First-principles data

Task: estimate the r²SCAN result for the (10-10) surface of hexagonal YCuZn (P-62m) (6.1 Å thin film).
Answer: near-Fermi-level density of states (DOS, window half-width ≈ 0.2 eV) 0.891 states/eV per atom

Task: estimate the MS0 result for the (11-20) surface of rhombohedral IrRh2Pt (R-3m) (4.1 Å thin film).
Answer: vacuum work function 4.70 eV

Q: What does HSE06 give for cubic Hf4IrRh3As4 (P-43m)?
A: The calculated E_gap is 0.91 eV.

Q: What does MACE-MPA-0+D3(BJ) (machine-learned potential) give for tetragonal Y2O2BrI (P4mm) (remark: doubtful: it relaxed to a cell whose proportions differ from the given one's by over 8%)?
A: The elastic constant C44 is 31.77 GPa and the polycrystalline Poisson's ratio ν (Hill average) is 0.217.

Task: estimate the SevenNet-l3i5 (machine-learned potential) result for a neutral missing phosphorus atom in tetragonal Cs2MgCdP2 (P-4m2) (24-atom host supercell, chemical potentials taken from the elemental phases).
Answer: defect formation energy 1.44 eV

Task: estimate the PET-MAD-S 1.6 (machine-learned potential) result for the (100) surface of YRhAu2 (I-4m2) (12.5 Å film).
Answer: γ_surf 1.37 J/m^2

Q: What does HSE06 give for the (110) surface of cubic MgNbRuAl (F-43m) (8.8 Å thin film) (remark: doubtful: it includes the strain energy of another functional's geometry)?
A: The γ_surf is 2.07 J/m^2.

Q: What does PBEsol give for a bismuth atom occupying a niobium lattice site (site 2 of 4) in trigonal Ta3Nb4N7 (P3m1) (25% Bi-doped)?
A: The calculated energy gap between occupied and unoccupied states is 0.000 eV.

Task: estimate the PBEsol result for a neutral La vacancy in LaHfNO2 (I212121) (30-atom cell, from the pure elements).
Answer: defect formation energy 9.33 eV

Q: What does r²SCAN give for a mercury atom occupying an indium lattice site in cubic In6Ga2PtO8 (Fm-3m) (site fraction 1/12)?
A: The net spin magnetic moment per cell is 1 μB and the maximum local spin moment is 0.047 μB.

Q: What does r²SCAN give for a zirconium atom occupying a titanium lattice site (12-fold site) in trigonal Ti2As (P31m) (site fraction 1/18)?
A: The ΔE_sub is 0.59 eV.

Q: What does HSE06 give for an iodine atom occupying a bromine lattice site in tetragonal Cs2GeCl5Br (I4mm) (site fraction 1/4) (remark: doubtful)?
A: The calculated largest eigenvalue gap in the neighborhood of the Fermi level is 2.648 eV.